According to DFT-r2SCAN, UNd3O6Cl3 (P63/m) (at a temperature of 300 K) has a median phonon MFP for thermal transport of 12 nm, a median speed of heat-carrying phonons of 2.3 km/s and a τ_median of heat-conducting phonons of 5.5 ps.

According to DFT-r2SCAN, BiGa2Al(BO3)4 (C2) (at 600 K) has a median phonon MFP for thermal transport of 8.0 nm, a median speed of heat-carrying phonons of 2.6 km/s and a τ_median of heat-conducting phonons of 3.5 ps.

According to DFT-r2SCAN, Rh2(SeO3)3 (P63/m) (at 600 K) has a median phonon MFP for thermal transport of 33 nm, a median speed of heat-carrying phonons of 2.4 km/s and a τ_median of heat-conducting phonons of 13 ps.

According to r²SCAN+rVV10, TiSb3S8 (R-3m) (at a temperature of 600 K) has a median phonon MFP for thermal transport of 32 nm, a median speed of heat-carrying phonons of 2.9 km/s and a τ_median of heat-conducting phonons of 13 ps.

According to DFT-r2SCAN, BeAl2S4 (I-42m) (at 300 K) has a median phonon MFP for thermal transport of 130 nm, a median speed of heat-carrying phonons of 3.9 km/s and a τ_median of heat-conducting phonons of 30 ps.

At the DFT-r2SCAN level, half-Heusler NiScSb (at a temperature of 600 K) shows a median phonon MFP for thermal transport of 21 nm, a median speed of heat-carrying phonons of 2.9 km/s and a τ_median of heat-conducting phonons of 7.7 ps.

At the r²SCAN+rVV10 level, MnPSe3 (C2/m) (at 300 K) shows a median phonon MFP for thermal transport of 48 nm, a median speed of heat-carrying phonons of 2.2 km/s and a τ_median of heat-conducting phonons of 19 ps.

According to DFT-r2SCAN, the gadolinium yttrium oxide Gd3Y13O24 (C2) (at a temperature of 600 K) has a median phonon MFP for thermal transport of 61 nm, a median speed of heat-carrying phonons of 3.2 km/s and a τ_median of heat-conducting phonons of 14 ps.